Simulation summary

Compound & Space group & Case & Functional & Surface energy [J/m2] \\
\hline
Fe$_{2}$GeS$_{4}$(211) slab & P-42m, no. 111 & - & r2SCAN & 0.54 \\
LiSc$_{2}$Ni$_{2}$CuSn$_{2}$(01-15) slab & R3m, no. 160 & without spin polarization & r2SCAN & 1.39 \\
Ba$_{2}$LaAg$_{5}$Se$_{6}$(31-1) slab & C2/m, no. 12 & - & r2SCAN+rVV10 & 0.56 \\
SrCdSn$_{2}$O$_{6}$(0001) slab & R-3, no. 148 & - & r2SCAN & 0.67 \\